Calculated properties

| crystal | space group | system | theory | remark | result |
|---|---|---|---|---|---|
| GeSb<sub>2</sub>STe<sub>3</sub> | - | two-dimensional structure, uniaxial strain ε<sub>yy</sub> = +3%, y in-plane and ⊥ shortest lattice vector | HSE03 | doubtful | ionisation energy 5.4 eV |
| GeSnO4 | Cmmm | on the lattice of HfSnO4 | GGA-PBEsol | - | calculated band-gap energy 0.0 eV |
| InCuSc2O4 | P-6m2 | - | MACE-MPA-0 (machine-learned potential) | - | lowest optical-branch frequency at the BZ center (negative for an imaginary mode) 36.19 cm-1 |
| ZrMoN<sub>2</sub> | No. 164 | biaxially strained by +3% in the (11-20) plane | WC | - | mean density of states in a window of roughly ±0.2 eV centred on E<sub>F</sub> 0.299 states/eV per atom |